Relaxed structures from a DFT study of these cases:
- interstitial C in PtSi (Pnma)
- C on Si's site in PtSi (Pnma)
- the rearranged defect that began as C on Pt's site in PtSi (Pnma)
- C at a vacancy of Pt near Pt on Si's site in PtSi (Pnma)

They can include metastable forms and reference structures, such as a clean host or a free molecule. Learned potentials proposed many of the starting structures, and made any amorphous part.

A periodic cell (CPt95Si96), relaxed in PBEsol:
192
Lattice="-11.1608 10.8233 0 11.1608 10.8233 0 0 -10.8233 -11.8373" pbc="T T T"
Si -0.983 -8.132 -11.352
Si -0.983 2.72 -11.352
Si -0.99 6.322 -11.357
Si -0.99 9.913 -11.357
Si -1.002 -4.521 -11.326
Si 4.588 -4.53 -11.326
Si -6.561 -0.925 -11.333
Si -1.002 -0.891 -11.326
Si 4.588 -0.881 -11.326
Si -6.561 2.673 -11.332
Si 4.599 2.739 -11.332
Si 4.6 6.337 -11.333
Pt -2.797 -6.361 -10.742
Pt 2.787 -6.331 -10.695
Pt -2.791 -2.706 -10.692
Pt 2.767 -2.706 -10.694
Pt -8.371 0.898 -10.694
Pt -2.797 0.95 -10.742
Pt 2.787 0.92 -10.695
Pt 8.356 0.861 -10.718
Pt 2.79 4.514 -10.694
Pt -2.804 4.551 -10.718
Pt -2.811 8.117 -10.718
Pt 2.793 8.117 -10.681
Pt 0.009 -6.325 -10.024
Pt -5.552 -2.706 -10.006
Pt -0.018 -2.706 -10.016
Pt 5.558 -2.706 -10.014
Pt -5.578 0.84 -10.001
Pt 0.009 0.914 -10.024
Pt 5.573 0.941 -9.998
Pt -5.588 4.471 -9.998
Pt -0.013 4.52 -10.021
Pt 5.583 4.571 -10.001
Pt -0.013 8.117 -10.026
Pt -0.013 11.715 -10.021
Si -3.758 -4.537 -9.388
Si 1.811 -4.519 -9.384
Si -3.758 -0.874 -9.388
Si 1.811 -0.893 -9.384
Si 7.368 -0.911 -9.38
Si -9.342 2.688 -9.367
Si -3.781 2.719 -9.382
Si 1.818 2.724 -9.367
Si 7.38 2.692 -9.382
Si -3.793 6.323 -9.38
Si 1.815 6.317 -9.362
Si 1.815 9.917 -9.362
Si -1.782 -2.706 -8.357
Si 3.781 -2.706 -8.374
Si -7.34 0.879 -8.361
Si 3.787 0.918 -8.374
Si -1.778 0.987 -8.431
Si 9.383 4.425 -8.431
Si -7.373 4.494 -8.374
Si -1.799 4.522 -8.385
Si 3.821 4.533 -8.361
Si -1.807 8.117 -8.392
Si -1.799 11.713 -8.385
Si 3.818 8.117 -8.341
Pt 0.044 -4.504 -7.753
Pt 0.044 -0.908 -7.753
Pt 5.595 -0.886 -7.742
Pt -5.556 2.644 -7.73
Pt 0.03 2.713 -7.744
Pt 5.604 2.768 -7.73
Pt -5.566 6.298 -7.742
Pt 0.007 6.318 -7.75
Pt 0.007 9.917 -7.75
Pt 0.03 13.522 -7.744
Pt -5.478 -1.076 -7.626
Pt 5.683 6.488 -7.626
Pt 2.816 -0.892 -7.056
Pt -2.714 -0.818 -7.137
Pt 8.446 6.23 -7.137
Pt -8.345 6.303 -7.056
Pt -2.786 6.317 -7.056
Pt -2.786 9.918 -7.056
Pt -8.347 2.7 -7.05
Pt -2.769 2.736 -7.048
Pt 2.814 2.712 -7.05
Pt 8.392 2.675 -7.048
Pt 2.83 6.3 -7.048
Pt 2.83 9.935 -7.048
Si 0.976 -2.706 -6.428
Si -4.582 0.84 -6.423
Si 0.99 0.898 -6.412
Si 6.569 0.925 -6.423
Si -10.171 4.514 -6.412
Si -4.592 4.487 -6.423
Si 0.998 4.524 -6.412
Si 6.578 4.572 -6.423
Si -4.6 8.117 -6.42
Si 0.965 8.117 -6.437
Si 0.998 11.711 -6.412
Si 7.232 8.117 -6.216
Si -1.005 -0.888 -5.417
Si -6.555 2.679 -5.413
Si -0.995 2.7 -5.423
Si 4.606 2.733 -5.413
Si -6.571 6.309 -5.417
Si -1.001 6.306 -5.426
Si 10.156 6.3 -5.417
Si 4.596 6.351 -5.41
Si -6.571 9.926 -5.417
Si -1.001 9.929 -5.426
Si 4.596 9.884 -5.41
Si -0.995 13.535 -5.423
Pt -2.796 0.79 -4.78
Pt 2.801 0.908 -4.788
Pt -8.36 4.504 -4.788
Pt -2.811 4.497 -4.775
Pt 2.788 4.517 -4.78
Pt 8.365 4.622 -4.78
Pt -8.435 8.117 -4.783
Pt -2.817 8.117 -4.782
Pt 2.648 8.117 -4.766
Pt -2.811 11.738 -4.775
Pt 2.788 11.718 -4.78
C 7.359 8.117 -4.357
Pt -0.121 -2.706 -4.139
Pt 0.015 0.934 -4.098
Pt -5.585 4.499 -4.099
Pt -0.023 4.51 -4.094
Pt 5.581 4.536 -4.094
Pt -5.609 8.117 -4.102
Pt -0.06 8.117 -4.092
Pt -5.585 11.736 -4.099
Pt -0.023 11.725 -4.094
Pt 5.581 11.699 -4.094
Pt 0.015 15.3 -4.098
Pt 5.247 8.117 -3.976
Si 1.809 -0.89 -3.469
Si -3.773 2.652 -3.476
Si 1.817 2.713 -3.461
Si -9.352 6.302 -3.469
Si -3.785 6.309 -3.463
Si 7.355 6.439 -3.492
Si 7.355 9.795 -3.492
Si -3.785 9.926 -3.463
Si 1.817 13.522 -3.461
Si -3.773 13.583 -3.476
Si 1.764 6.288 -3.44
Si 1.764 9.947 -3.44
Si -1.785 0.878 -2.484
Si -1.812 4.49 -2.461
Si 3.786 4.516 -2.458
Si -7.388 8.117 -2.471
Si 9.427 8.117 -2.461
Si -7.37 11.723 -2.465
Si -1.812 11.745 -2.461
Si 3.786 11.718 -2.458
Si 3.791 15.335 -2.465
Si -1.785 15.357 -2.484
Si -1.819 8.117 -2.448
Si 3.625 8.117 -2.355
Pt 0.042 -0.885 -1.838
Pt 0.028 2.71 -1.826
Pt -5.561 6.319 -1.825
Pt -0.019 6.305 -1.815
Pt 5.59 6.281 -1.792
Pt -5.561 9.915 -1.825
Pt -0.019 9.93 -1.815
Pt 5.59 9.954 -1.792
Pt -5.557 13.528 -1.826
Pt 0.028 13.524 -1.826
Pt 5.604 13.531 -1.826
Pt 0.042 17.12 -1.838
Pt -2.765 2.661 -1.157
Pt 8.396 9.883 -1.191
Pt -2.765 13.574 -1.157
Pt -2.764 17.175 -1.191
Pt 2.814 2.697 -1.139
Pt -2.787 6.298 -1.135
Pt 2.768 6.284 -1.099
Pt -8.335 9.919 -1.132
Pt -2.787 9.937 -1.135
Pt 2.768 9.951 -1.099
Pt 2.814 13.538 -1.139
Pt 2.826 17.139 -1.132
Si 1.008 0.902 -0.495
Si -4.592 4.508 -0.508
Si 0.988 4.502 -0.495
Si -4.577 8.117 -0.493
Si 0.966 8.117 -0.493
Si 6.545 8.117 -0.511
Si -4.592 11.727 -0.508
Si 0.988 11.733 -0.495
Si 6.568 11.735 -0.492
Si -4.593 15.323 -0.492
Si 1.008 15.333 -0.495
Si 1.01 18.941 -0.506

A periodic cell (CPt95Si96), relaxed in PBEsol:
192
Lattice="-11.1608 10.8233 0 11.1608 10.8233 0 0 -10.8233 -11.8373" pbc="T T T"
Si -6.577 2.727 -11.352
Si 4.583 2.685 -11.352
Si -0.981 6.322 -11.351
Si -0.981 9.913 -11.351
Si -0.989 -8.121 -11.343
Si -1.005 -4.511 -11.331
Si 4.57 -4.507 -11.317
Si -6.563 -0.9 -11.339
Si -1.005 -0.901 -11.331
Si 4.57 -0.905 -11.317
Si -0.989 2.709 -11.343
Si 4.598 6.312 -11.339
Pt -2.802 -6.316 -10.721
Pt 2.769 -6.327 -10.695
Pt -2.814 -2.706 -10.688
Pt 2.757 -2.706 -10.683
Pt -8.385 0.882 -10.696
Pt -2.802 0.904 -10.721
Pt 2.769 0.915 -10.695
Pt 8.359 0.887 -10.701
Pt -2.802 4.525 -10.701
Pt 2.776 4.529 -10.696
Pt -2.801 8.117 -10.692
Pt 2.787 8.117 -10.694
Pt -5.585 0.941 -10.062
Pt 5.576 4.471 -10.062
Pt -0.011 -6.315 -10.016
Pt -5.582 -2.706 -10.007
Pt -0.04 -2.706 -10.004
Pt 5.555 -2.706 -10.004
Pt -0.011 0.903 -10.016
Pt 5.559 0.893 -10.004
Pt -5.601 4.519 -10.004
Pt -0.014 4.512 -10.019
Pt -0.004 8.117 -10.022
Pt -0.014 11.723 -10.019
Si -3.794 -4.522 -9.359
Si 1.789 -4.516 -9.366
Si -3.794 -0.89 -9.359
Si 1.789 -0.896 -9.366
Si 7.379 -0.907 -9.37
Si -9.357 2.689 -9.374
Si -3.778 2.711 -9.383
Si 1.804 2.723 -9.374
Si 7.383 2.701 -9.383
Si -3.782 6.318 -9.37
Si 1.814 6.327 -9.364
Si 1.814 9.908 -9.364
Si -1.832 -2.706 -8.352
Si 3.769 -2.706 -8.364
Si -7.348 0.885 -8.38
Si -1.8 0.942 -8.405
Si 3.775 0.909 -8.371
Si -7.386 4.503 -8.371
Si -1.796 4.512 -8.377
Si 3.813 4.527 -8.38
Si 9.361 4.469 -8.405
Si -1.792 8.117 -8.381
Si -1.796 11.723 -8.377
Si 3.843 8.117 -8.343
Pt -5.609 -0.841 -7.77
Pt 5.552 6.253 -7.77
Pt -0.001 -4.505 -7.74
Pt -0.001 -0.907 -7.74
Pt 5.598 -0.903 -7.734
Pt -5.561 2.708 -7.741
Pt 0.019 2.709 -7.741
Pt 5.599 2.704 -7.741
Pt -5.563 6.314 -7.734
Pt 0.018 6.318 -7.742
Pt 0.018 9.917 -7.742
Pt 0.019 13.526 -7.741
Pt 2.802 -0.891 -7.05
Pt -2.799 -0.847 -7.072
Pt -8.35 2.684 -7.056
Pt 2.81 2.727 -7.056
Pt -8.358 6.303 -7.05
Pt 8.361 6.259 -7.072
Pt -2.776 2.714 -7.041
Pt 8.385 2.698 -7.041
Pt -2.772 6.313 -7.049
Pt 2.805 6.329 -7.041
Pt -2.772 9.921 -7.049
Pt 2.805 9.906 -7.041
Si 0.948 -2.706 -6.41
Si -4.588 0.887 -6.422
Si 0.981 0.895 -6.411
Si 6.572 0.903 -6.415
Si -10.18 4.517 -6.411
Si -4.589 4.509 -6.415
Si 0.998 4.517 -6.413
Si 6.573 4.524 -6.422
Si -4.595 8.117 -6.409
Si 1.005 8.117 -6.41
Si 0.998 11.718 -6.413
Si 7.502 8.117 -5.882
Si 4.66 6.341 -5.476
Si 4.66 9.893 -5.476
Si -0.997 -0.874 -5.416
Si -6.568 2.693 -5.419
Si -0.996 2.711 -5.42
Si 4.593 2.718 -5.419
Si -6.579 6.311 -5.414
Si -0.988 6.315 -5.418
Si 10.164 6.286 -5.416
Si -6.579 9.924 -5.414
Si -0.988 9.919 -5.418
Si -0.996 13.524 -5.42
Pt -2.803 0.801 -4.759
Pt 2.788 0.908 -4.787
Pt -8.373 4.504 -4.787
Pt -2.808 4.497 -4.773
Pt 2.784 4.532 -4.781
Pt 8.357 4.61 -4.759
Pt -8.447 8.117 -4.778
Pt -2.803 8.117 -4.781
Pt 2.784 8.117 -4.76
Pt -2.808 11.737 -4.773
Pt 2.784 11.703 -4.781
Pt -0.136 -2.706 -4.119
Pt 0.004 0.948 -4.094
Pt -5.592 4.499 -4.098
Pt -0.016 4.514 -4.093
Pt 5.563 4.519 -4.101
Pt -5.613 8.117 -4.1
Pt -0.008 8.117 -4.093
Pt 5.504 8.117 -4.094
Pt -5.592 11.736 -4.098
Pt -0.016 11.721 -4.093
Pt 5.563 11.716 -4.101
Pt 0.004 15.287 -4.094
C 7.728 8.117 -4.043
Si 1.786 -0.895 -3.462
Si -3.776 2.669 -3.469
Si 1.811 2.72 -3.466
Si -9.375 6.306 -3.462
Si -3.782 6.314 -3.464
Si -3.782 9.921 -3.464
Si 1.811 13.515 -3.466
Si -3.776 13.566 -3.469
Si 1.796 6.315 -3.448
Si 7.36 6.331 -3.399
Si 1.796 9.92 -3.448
Si 7.36 9.903 -3.399
Si 9.21 8.117 -2.613
Si -1.784 0.889 -2.456
Si -1.805 4.501 -2.46
Si 3.771 4.515 -2.462
Si -7.394 8.117 -2.471
Si -1.803 8.117 -2.462
Si -7.38 11.717 -2.464
Si -1.805 11.734 -2.46
Si 3.771 11.72 -2.462
Si -1.784 15.346 -2.456
Si 3.781 15.341 -2.464
Si 3.75 8.117 -2.435
Pt 0.007 -0.879 -1.84
Pt 0.024 2.722 -1.82
Pt -5.562 6.315 -1.829
Pt 0.003 6.314 -1.818
Pt 5.567 6.296 -1.795
Pt -5.562 9.92 -1.829
Pt 0.003 9.921 -1.818
Pt 5.567 9.939 -1.795
Pt -5.565 13.541 -1.834
Pt 0.024 13.513 -1.82
Pt 5.595 13.517 -1.834
Pt 0.007 17.114 -1.84
Pt -2.771 2.687 -1.143
Pt 2.803 2.695 -1.142
Pt -2.781 6.31 -1.14
Pt 2.784 6.312 -1.116
Pt -8.349 9.913 -1.135
Pt -2.781 9.925 -1.14
Pt 2.784 9.923 -1.116
Pt 8.382 9.898 -1.137
Pt -2.771 13.548 -1.143
Pt 2.803 13.54 -1.142
Pt 2.811 17.145 -1.135
Pt -2.778 17.16 -1.137
Si 0.993 0.894 -0.503
Si -4.589 4.501 -0.521
Si 0.988 4.514 -0.494
Si -4.59 8.117 -0.496
Si 0.975 8.117 -0.486
Si 6.557 8.117 -0.486
Si -4.589 11.734 -0.521
Si 0.988 11.721 -0.494
Si 6.568 11.732 -0.481
Si -4.593 15.326 -0.481
Si 0.993 15.341 -0.503
Si 0.994 18.941 -0.522

A periodic cell (CPt96Si95), relaxed in PBEsol:
192
Lattice="-11.1608 10.8233 0 11.1608 10.8233 0 0 -10.8233 -11.8373" pbc="T T T"
Si 4.669 -4.497 -11.37
Si 4.678 -0.993 -11.378
Si -1.537 6.273 -11.426
Si -0.988 9.846 -11.362
Si -0.976 -8.159 -11.33
Si -0.975 -4.531 -11.334
Si -6.59 -0.944 -11.345
Si -0.976 -0.915 -11.339
Si -6.58 2.689 -11.346
Si -0.999 2.721 -11.346
Si 4.58 2.689 -11.345
Si 4.613 6.287 -11.323
Pt 2.779 -6.269 -10.698
Pt -2.792 -6.245 -10.695
Pt -2.792 -2.671 -10.707
Pt 2.788 -2.649 -10.7
Pt -8.401 0.944 -10.707
Pt -2.804 0.896 -10.719
Pt 2.772 0.954 -10.706
Pt 2.76 4.539 -10.709
Pt -2.913 8.215 -10.652
Pt 2.719 8.167 -10.718
Pt 8.334 1.064 -10.627
Pt -2.894 4.408 -10.6
Pt -0.095 4.587 -10.1
Pt -0.127 7.911 -10.137
Pt -0.009 -6.376 -10.014
Pt -5.6 -2.756 -10.013
Pt 5.525 -2.763 -9.96
Pt -0.002 -2.741 -10.015
Pt -5.617 0.851 -10.015
Pt -0.008 0.907 -10.034
Pt 5.535 0.853 -10.013
Pt -5.631 4.47 -10.005
Pt 5.571 4.465 -10.013
Pt -0.03 11.613 -10.026
Si -3.773 -4.481 -9.371
Si 1.809 -4.478 -9.378
Si -3.789 -0.895 -9.388
Si 1.808 -0.868 -9.385
Si 7.343 -0.814 -9.355
Si -9.366 2.724 -9.381
Si 1.765 2.746 -9.4
Si -3.824 6.328 -9.426
Si 1.753 6.328 -9.422
Si 1.767 9.927 -9.393
Si -3.822 2.608 -9.319
Si 7.379 2.794 -9.326
Si -1.786 -2.676 -8.381
Si 3.783 -2.672 -8.368
Si -7.409 0.916 -8.39
Si -1.787 0.945 -8.407
Si 3.761 0.936 -8.388
Si -7.395 4.537 -8.372
Si -1.833 4.503 -8.364
Si 3.759 4.53 -8.398
Si 9.379 4.543 -8.369
Si 3.748 8.136 -8.409
Si -1.844 8.171 -8.39
Si -1.807 11.776 -8.364
Pt -5.587 -0.96 -7.753
Pt 0.022 -0.924 -7.758
Pt 0.004 2.717 -7.761
Pt -0.026 6.268 -7.754
Pt -0.005 9.812 -7.766
Pt 0.007 13.443 -7.755
Pt 0.027 -4.551 -7.741
Pt 5.584 -0.921 -7.719
Pt -5.596 2.636 -7.721
Pt 5.583 2.681 -7.731
Pt -5.556 6.238 -7.718
Pt 5.585 6.252 -7.746
Pt -2.772 -0.811 -7.121
Pt 2.797 -0.845 -7.06
Pt -8.368 2.749 -7.062
Pt 2.79 2.746 -7.06
Pt -8.349 6.375 -7.06
Pt -2.785 6.363 -7.075
Pt 2.783 6.355 -7.078
Pt 8.394 6.358 -7.073
Pt 2.787 9.964 -7.06
Pt -2.784 2.711 -7.018
Pt 8.381 2.807 -7.004
Pt -2.779 10.016 -7.021
Si 0.994 -2.714 -6.418
Si -4.6 0.851 -6.401
Si 0.981 0.903 -6.431
Si 6.568 0.904 -6.402
Si -10.186 4.478 -6.42
Si -4.583 4.458 -6.414
Si 0.981 4.509 -6.425
Si 6.579 4.505 -6.379
Si -4.578 8.101 -6.438
Si 0.985 8.073 -6.426
Si 6.518 8.082 -6.445
Si 0.984 11.669 -6.426
Si -1.009 -0.943 -5.427
Si -6.573 2.654 -5.407
Si -0.991 2.677 -5.415
Si 4.571 2.67 -5.424
Si -6.544 6.276 -5.421
Si -1.005 6.291 -5.434
Si 4.571 6.259 -5.428
Si 10.147 6.327 -5.372
Si -6.553 9.913 -5.427
Si -0.984 9.889 -5.426
Si 4.584 9.877 -5.424
Si -0.977 13.499 -5.421
Pt 8.311 8.247 -4.957
Pt -2.809 0.903 -4.76
Pt 2.766 0.948 -4.78
Pt -8.355 4.543 -4.82
Pt -2.794 4.534 -4.784
Pt 2.758 4.558 -4.788
Pt -8.317 8.202 -4.815
Pt -2.793 8.173 -4.791
Pt 2.765 8.166 -4.784
Pt -2.813 11.824 -4.757
Pt 2.772 11.77 -4.779
Pt 8.334 4.651 -4.681
Pt 0.036 -2.713 -4.182
Pt -0.017 0.85 -4.118
Pt -5.565 4.434 -4.091
Pt 5.537 4.413 -4.099
Pt -0.017 4.472 -4.102
Pt 5.545 8.024 -4.115
Pt -5.556 8.071 -4.105
Pt -0.009 8.061 -4.101
Pt 5.57 11.647 -4.098
Pt -5.605 11.674 -4.088
Pt -0.015 11.661 -4.102
Pt -0.013 15.259 -4.12
Si -9.238 6.367 -3.575
Si 1.778 -0.895 -3.458
Si -3.768 2.697 -3.451
Si 1.792 2.73 -3.456
Si -3.76 6.331 -3.474
Si -3.767 9.96 -3.462
Si 1.801 13.564 -3.462
Si 1.816 6.341 -3.446
Si 7.453 6.491 -3.398
Si 7.509 9.848 -3.366
Si 1.814 9.944 -3.444
Si -3.795 13.587 -3.43
Si -1.774 0.918 -2.463
Si -1.79 4.534 -2.463
Si -1.79 8.136 -2.469
Si -7.344 8.165 -2.483
Si -7.405 11.731 -2.462
Si 3.794 11.75 -2.459
Si -1.799 11.754 -2.46
Si 3.806 15.332 -2.487
Si 3.771 4.515 -2.45
Si 3.805 8.14 -2.449
Si -1.764 15.336 -2.405
Pt 9.039 7.839 -2.321
Pt 0.333 17.112 -1.914
Pt -0.003 -0.933 -1.819
Pt 0.006 2.661 -1.824
Pt 5.671 6.221 -1.817
Pt -5.511 6.255 -1.825
Pt 0.036 6.272 -1.817
Pt 5.63 9.811 -1.838
Pt -5.553 9.87 -1.825
Pt 0.025 9.872 -1.823
Pt -5.607 13.455 -1.821
Pt 0.002 13.493 -1.831
Pt 5.605 13.452 -1.823
C -1.66 16.895 -1.413
Pt -2.76 9.95 -1.15
Pt 2.946 17.179 -1.168
Pt 2.773 2.739 -1.132
Pt -2.764 2.777 -1.135
Pt -2.754 6.357 -1.144
Pt 2.845 6.357 -1.132
Pt -8.369 9.951 -1.142
Pt 2.832 9.975 -1.131
Pt -2.805 13.559 -1.124
Pt 2.795 13.582 -1.146
Pt 8.35 10.18 -1.006
Si 7.064 7.974 -0.909
Si 0.967 0.852 -0.505
Si -4.58 4.466 -0.492
Si 1 4.488 -0.492
Si -4.582 8.093 -0.493
Si 1.018 8.099 -0.498
Si -4.605 11.694 -0.493
Si 1 11.71 -0.515
Si 6.532 11.693 -0.464
Si -4.579 15.28 -0.507
Si 0.99 15.34 -0.51
Si 0.952 18.905 -0.537

A periodic cell (CPt96Si95), relaxed in PBEsol:
192
Lattice="-11.1608 10.8233 0 11.1608 10.8233 0 0 -10.8233 -11.8373" pbc="T T T"
Si 4.607 -4.495 -11.36
Si 4.607 -0.917 -11.36
Si -0.98 6.314 -11.355
Si -0.98 9.921 -11.355
Si -0.985 -8.108 -11.331
Si -0.991 -4.5 -11.341
Si -6.571 -0.894 -11.339
Si -0.991 -0.911 -11.341
Si -6.561 2.729 -11.347
Si -0.985 2.696 -11.331
Si 4.6 2.683 -11.347
Si 4.589 6.305 -11.339
Pt -2.797 -6.32 -10.719
Pt 2.777 -6.303 -10.696
Pt -2.808 -2.706 -10.718
Pt 2.781 -2.706 -10.691
Pt -8.375 0.915 -10.701
Pt -2.797 0.908 -10.719
Pt 2.777 0.891 -10.696
Pt 8.36 0.928 -10.657
Pt -2.801 4.484 -10.657
Pt 2.786 4.496 -10.701
Pt -2.804 8.117 -10.656
Pt 2.74 8.117 -10.728
Pt -0.005 -6.281 -10.005
Pt -5.616 -2.706 -10.03
Pt -0.008 -2.706 -10.007
Pt 5.562 -2.706 -10.016
Pt -5.592 0.925 -10.026
Pt -0.005 0.869 -10.005
Pt 5.566 0.879 -10.023
Pt -5.594 4.533 -10.023
Pt -0.011 4.494 -10
Pt 5.568 4.487 -10.026
Pt -0.023 8.117 -10.021
Pt -0.011 11.741 -10
Si -3.793 -4.516 -9.408
Si -3.793 -0.896 -9.408
Si 7.388 -0.895 -9.363
Si -9.36 2.717 -9.371
Si -3.778 2.691 -9.363
Si 1.801 2.694 -9.371
Si 7.383 2.721 -9.363
Si -3.773 6.307 -9.363
Si 1.78 6.309 -9.397
Si 1.78 9.926 -9.397
Si 1.801 -4.497 -9.348
Si 1.801 -0.915 -9.348
Si -1.814 -2.706 -8.386
Si -7.387 0.907 -8.392
Si -1.791 0.919 -8.397
Si 3.785 0.896 -8.378
Si -7.375 4.516 -8.378
Si -1.796 4.497 -8.36
Si 3.773 4.504 -8.392
Si 9.369 4.492 -8.397
Si -1.798 8.117 -8.365
Si 3.744 8.117 -8.409
Si -1.796 11.738 -8.36
Si 3.775 -2.706 -8.349
Pt -5.601 -0.873 -7.788
Pt 5.559 6.285 -7.788
Pt 0.027 -4.459 -7.686
Pt 0.027 -0.953 -7.686
Pt 5.601 -0.911 -7.739
Pt -5.562 2.723 -7.74
Pt 0.023 2.671 -7.727
Pt 5.598 2.689 -7.74
Pt -5.56 6.322 -7.739
Pt 0.003 6.304 -7.742
Pt 0.003 9.931 -7.742
Pt 0.023 13.564 -7.727
Pt -2.788 -0.847 -7.127
Pt -8.344 2.691 -7.059
Pt 2.817 2.72 -7.059
Pt 2.78 6.311 -7.069
Pt 8.372 6.259 -7.127
Pt 2.78 9.924 -7.069
Pt 2.807 -0.869 -7.04
Pt -2.772 2.692 -7.038
Pt 8.389 2.72 -7.038
Pt -8.354 6.28 -7.04
Pt -2.772 6.307 -7.037
Pt -2.772 9.928 -7.037
Si 6.391 8.117 -6.519
Si -4.594 0.896 -6.414
Si 1.003 0.879 -6.405
Si 6.576 0.895 -6.409
Si -10.157 4.533 -6.405
Si -4.584 4.517 -6.409
Si 0.979 4.495 -6.42
Si 6.566 4.516 -6.414
Si -4.599 8.117 -6.406
Si 0.98 8.117 -6.425
Si 0.979 11.74 -6.42
Si 0.784 -2.706 -6.16
Si -1.049 -0.932 -5.403
Si -6.555 2.696 -5.416
Si -0.988 2.653 -5.396
Si 4.606 2.716 -5.416
Si -6.584 6.305 -5.409
Si -0.991 6.308 -5.411
Si 4.57 6.294 -5.437
Si 10.112 6.343 -5.403
Si -6.584 9.93 -5.409
Si -0.991 9.927 -5.411
Si 4.57 9.941 -5.437
Si -0.988 13.582 -5.396
Pt 8.145 8.117 -5.038
Pt -2.808 0.844 -4.763
Pt 2.803 0.95 -4.784
Pt -8.358 4.462 -4.784
Pt -2.795 4.483 -4.772
Pt 2.766 4.52 -4.788
Pt 8.352 4.567 -4.763
Pt -8.495 8.117 -4.767
Pt -2.82 8.117 -4.773
Pt 2.763 8.117 -4.792
Pt 2.766 11.715 -4.788
Pt -2.795 11.752 -4.772
C -0.816 -2.706 -4.717
Pt -0.002 0.807 -4.096
Pt -5.575 4.506 -4.09
Pt -0.018 4.494 -4.101
Pt 5.573 4.511 -4.11
Pt -5.647 8.117 -4.1
Pt -0.02 8.117 -4.097
Pt 5.527 8.117 -4.136
Pt -5.575 11.729 -4.09
Pt -0.018 11.741 -4.101
Pt 5.573 11.724 -4.11
Pt -0.002 15.428 -4.096
Si 1.792 -0.884 -3.473
Si -3.766 2.666 -3.459
Si 1.798 2.714 -3.454
Si -9.369 6.295 -3.473
Si -3.784 6.304 -3.464
Si 1.796 6.316 -3.46
Si -3.784 9.931 -3.464
Si 1.796 9.919 -3.46
Si 1.798 13.521 -3.454
Si -3.766 13.569 -3.459
Si 7.532 6.442 -3.374
Si 7.532 9.793 -3.374
Pt 9.578 8.117 -2.812
Si -1.799 4.493 -2.46
Si 3.798 4.523 -2.47
Si -7.416 8.117 -2.473
Si -1.807 8.117 -2.462
Si 3.791 8.117 -2.472
Si -7.38 11.735 -2.472
Si -1.799 11.741 -2.46
Si 3.798 11.712 -2.47
Si 3.781 15.324 -2.472
Si -1.778 0.826 -2.429
Si -1.778 15.409 -2.429
Pt 5.603 6.329 -1.86
Pt 5.603 9.905 -1.86
Pt 0.085 -0.833 -1.76
Pt 0.016 2.708 -1.827
Pt -5.561 6.306 -1.828
Pt 0.017 6.313 -1.824
Pt -5.561 9.929 -1.828
Pt 0.017 9.922 -1.824
Pt -5.553 13.548 -1.827
Pt 0.016 13.526 -1.827
Pt 5.608 13.51 -1.827
Pt 0.085 17.068 -1.76
Pt -2.765 2.681 -1.142
Pt 2.812 2.72 -1.137
Pt -2.769 6.303 -1.144
Pt 2.815 6.322 -1.14
Pt -8.326 9.931 -1.144
Pt -2.769 9.932 -1.144
Pt 2.815 9.913 -1.14
Pt 2.812 13.515 -1.137
Pt -2.765 13.554 -1.142
Pt 2.835 17.127 -1.144
Pt 8.333 9.953 -1.034
Pt -2.828 17.105 -1.034
Si 1.012 0.941 -0.48
Si -4.586 4.497 -0.51
Si 0.997 4.515 -0.5
Si -4.593 8.117 -0.512
Si 0.999 8.117 -0.494
Si 6.613 8.117 -0.511
Si -4.586 11.738 -0.51
Si 0.997 11.72 -0.5
Si 6.595 11.7 -0.504
Si 1.012 15.294 -0.48
Si -4.566 15.358 -0.504
Si 0.947 18.941 -0.545
